Computed values

Q: What does WC give for an ultrathin sheet of CrNbSe4 (Pmn21) (layer number N = 1)?
A: The DOS within ~0.2 eV of EF is 0.417 states/eV per atom, the spin polarisation of the electronic states near the Fermi level is 9.41 % and the largest atomic spin magnetic moment is 2.349 μ_B.